Benchmark for NASICON-type MnTi4(PO4)6

### Density
| source | value | notes |
|---|---|---|
| DFT-r2SCAN | 3.05 g/cm³ | calculated |
| r²SCAN+U | 3.04 g/cm³ | calculated |
| expt. | 3.083 g/cm³ | single crystal, calculated from X-ray cell, X-ray diffraction |